r²SCAN+U predicts that NaMgFeF6 (space group P-31c) has a magnetic moment of 0.00 Bohr magnetons per atom.